Computed values

Hf(NEtMe)4 adsorbed on bare Cu2O(111), coverage 0.81 per nm², intact
functional: r2SCAN+rVV10
remark: not checked against measurements
adsorption energy, negative when adsorption is favourable: -3.80 eV

gas-phase reaction Zn(guan)2 → Zn(guan) + guan, guan: N,N'-diisopropyl-2-dimethylamidoguanidinato
functional: a collision-limit estimate on r2SCAN-D4//PBE0-D3(BJ)
remark: not checked against measurements
upper-bound log10 k(p→∞) at 200 °C, with k in s⁻¹: -17.5
upper-bound log10 k(p→∞) at 300 °C, with k in s⁻¹: -10.6
upper-bound log10 k(p→∞) at 400 °C, with k in s⁻¹: -5.8